DFT results

Calculations on LiTlMn2Cl6 (C2/c) with r²SCAN+U+rVV10 yield a sizes of spin moments (with spin-orbit coupling, Mn) of 4.32 μB.

With r²SCAN+rVV10, we obtain for rhombohedral GdLuSb2 (R-3m) a sizes of spin moments (with spin-orbit coupling, Gd) of 7.04 μB.

Calculations on monoclinic CuRuTeO6 (C2/c) with r²SCAN+U yield a sizes of spin moments (with spin-orbit coupling, Cu) of 0.71 μB and a sizes of spin moments (with spin-orbit coupling, Ru) of 1.03 μB.

With r2SCAN meta-GGA, we obtain for orthorhombic PaTcH5 (Immm) a sizes of spin moments (with spin-orbit coupling, Pa) of 0.25 μB.

Calculations on tetragonal VMn2CoIr2Ga2 (P-4m2) with r2SCAN meta-GGA yield a sizes of spin moments (with spin-orbit coupling, V) of 2.23 μB, a sizes of spin moments (with spin-orbit coupling, Mn) of 3.29 μB, a sizes of spin moments (with spin-orbit coupling, Co) of 1.36 μB and a net spin moment (with spin-orbit coupling) of 5.04 μB per formula unit.

With r²SCAN+rVV10, we obtain for tetragonal CsMnBi (P4/nmm) a sizes of spin moments (with spin-orbit coupling, Mn) of 4.38 μB.

Calculations on tetragonal Y3Rh2Ir (P4/mmm) with r2SCAN meta-GGA yield a sizes of spin moments (with spin-orbit coupling, Ir) of 0.25 μB and a net spin moment (with spin-orbit coupling) of 0.19 μB per formula unit.

With r²SCAN+U, we obtain for cubic Rb2NpPuO6 (Fm-3m) a sizes of spin moments (with spin-orbit coupling, Np) of 1.03 μB and a sizes of spin moments (with spin-orbit coupling, Pu) of 3.34 μB.

With r2SCAN meta-GGA, we obtain for orthorhombic W2MnB2 (Immm) a sizes of spin moments (with spin-orbit coupling, Mn) of 1.98 μB and a net spin moment (with spin-orbit coupling) of 2.03 μB per formula unit.

With r2SCAN meta-GGA, we obtain for rhombohedral Na4Np3VS8 (R-3m) a sizes of spin moments (with spin-orbit coupling, Np) of 3.23 μB, a sizes of spin moments (with spin-orbit coupling, V) of 2.45 μB and a net spin moment (with spin-orbit coupling) of 7.61 μB per formula unit.

With r2SCAN meta-GGA, we obtain for orthorhombic WCrNiIr (Pmmm) a sizes of spin moments (with spin-orbit coupling, W) of 0.39 μB, a sizes of spin moments (with spin-orbit coupling, Cr) of 1.66 μB, a sizes of spin moments (with spin-orbit coupling, Ni) of 0.19 μB and a net spin moment (with spin-orbit coupling) of 1.00 μB per formula unit.

With r²SCAN+rVV10, we obtain for monoclinic K2USnSe4 (P2/m) a sizes of spin moments (with spin-orbit coupling, U) of 1.90 μB.

With r2SCAN meta-GGA, we obtain for hexagonal Mg6CoSn2 (P-62m) a sizes of spin moments (with spin-orbit coupling, Co) of 1.19 μB.

Calculations on triclinic Ca2CrWO6 (P-1) with r²SCAN+U yield a sizes of spin moments (with spin-orbit coupling, Cr) of 2.34 μB and a sizes of spin moments (with spin-orbit coupling, W) of 0.40 μB.

With r2SCAN meta-GGA, we obtain for tetragonal HfZrNi2Ge4 (P4mm) a sizes of spin moments (with spin-orbit coupling, Ni) of 0.42 μB and a net spin moment (with spin-orbit coupling) of 0.93 μB per formula unit.

Calculations on cubic MnCr2Te4 (Fd-3m) with r²SCAN+rVV10 yield a sizes of spin moments (with spin-orbit coupling, Mn) of 4.27 μB, a sizes of spin moments (with spin-orbit coupling, Cr) of 3.28 μB and a net spin moment (with spin-orbit coupling) of 11.02 μB per formula unit.

With r²SCAN+rVV10, we obtain for monoclinic YMnTe3 (P2_1/m) a sizes of spin moments (with spin-orbit coupling, Mn) of 4.13 μB and a net spin moment (with spin-orbit coupling) of 4.07 μB per formula unit.

Calculations on PuMoF6 (C2/m) with r²SCAN+U yield a sizes of spin moments (with spin-orbit coupling, Pu) of 4.35 μB, a sizes of spin moments (with spin-orbit coupling, Mo) of 1.71 μB and a net spin moment (with spin-orbit coupling) of 7.86 μB per formula unit.

With r²SCAN+rVV10, we obtain for orthorhombic VTe3 (Cmcm) a sizes of spin moments (with spin-orbit coupling, V) of 1.11 μB.

With r²SCAN+rVV10, we obtain for rhombohedral PbEuBr4 (R-3m) a sizes of spin moments (with spin-orbit coupling, Eu) of 6.84 μB and a net spin moment (with spin-orbit coupling) of 6.94 μB per formula unit.

Calculations on tetragonal Y2MnIr3P4 (P-4m2) with r2SCAN meta-GGA yield a sizes of spin moments (with spin-orbit coupling, Mn) of 3.36 μB.

Calculations on tetragonal La2NiIr4Ga3 (P-4m2) with r2SCAN meta-GGA yield a sizes of spin moments (with spin-orbit coupling, Ni) of 0.74 μB and a net spin moment (with spin-orbit coupling) of 1.03 μB per formula unit.

With r2SCAN meta-GGA, we obtain for cubic ZnPaF6 (Fm-3m) a sizes of spin moments (with spin-orbit coupling, Pa) of 0.75 μB and a net spin moment (with spin-orbit coupling) of 0.95 μB per formula unit.

With r²SCAN+rVV10, we obtain for monoclinic Sr3Ce2UAs6 (C2/m) a sizes of spin moments (with spin-orbit coupling, Ce) of 0.62 μB and a sizes of spin moments (with spin-orbit coupling, U) of 1.45 μB.

Calculations on monoclinic AgCdPuO5 (C2/c) with r²SCAN+U yield a sizes of spin moments (with spin-orbit coupling, Pu) of 0.98 μB.

Calculations on MnPt5Ga (P4/mmm) with r2SCAN meta-GGA yield a sizes of spin moments (with spin-orbit coupling, Mn) of 4.04 μB and a net spin moment (with spin-orbit coupling) of 4.19 μB per formula unit.

Calculations on orthorhombic FeNiAu (Imm2) with r2SCAN meta-GGA yield a sizes of spin moments (with spin-orbit coupling, Fe) of 3.24 μB, a sizes of spin moments (with spin-orbit coupling, Ni) of 0.74 μB and a net spin moment (with spin-orbit coupling) of 3.90 μB per formula unit.

With r2SCAN meta-GGA, we obtain for trigonal Mn2NiSb6 (P-31m) a sizes of spin moments (with spin-orbit coupling, Mn) of 3.45 μB.

Calculations on HfMnZn4 (F-43m) with r2SCAN meta-GGA yield a sizes of spin moments (with spin-orbit coupling, Hf) of 0.23 μB and a sizes of spin moments (with spin-orbit coupling, Mn) of 3.51 μB.

Calculations on monoclinic Tl5PuSe4 (C2/m) with r²SCAN+rVV10 yield a sizes of spin moments (with spin-orbit coupling, Pu) of 4.63 μB.

With r²SCAN+rVV10, we obtain for orthorhombic RbBa2USe5 (Immm) a sizes of spin moments (with spin-orbit coupling, U) of 1.17 μB.

With r2SCAN meta-GGA, we obtain for tetragonal CrPt5P (P4/mmm) a sizes of spin moments (with spin-orbit coupling, Cr) of 3.32 μB and a net spin moment (with spin-orbit coupling) of 3.45 μB per formula unit.